Cl$_{5}$FrK$_{4}$ (Immm); r2SCAN+rVV10 shifted to the HSE06 gap; refractive index at long wavelengths: 1.56; electronic permittivity: 2.45; refractive index at 589 nm: 1.58; birefringence at long wavelengths: 0.003; birefringence at 589 nm: 0.004; Abbe number: 49